| crystal | system | method | minimum Wiberg bond order between Zr and a carboxyl O of the ligand | greatest Wiberg BO of any Zr–O(carboxy) bond | WBI of the Zr–O(hydroxide) bond | lowest Zr–O(H2O) WBI | largest Zr–O(water) Wiberg bond index |
|---|---|---|---|---|---|---|---|
| Zr(C2H3O2)(OH)(H2O)5²⁺ (aq) | dodecahedral, singlet, ligand bound by 2 carboxyl O; ligand, in any protonation state: acetate | ωB97M-V/SMD//B3LYP-D4 with no outer waters | 0.32 | 0.41 | 0.97 | 0.35 | 0.38 |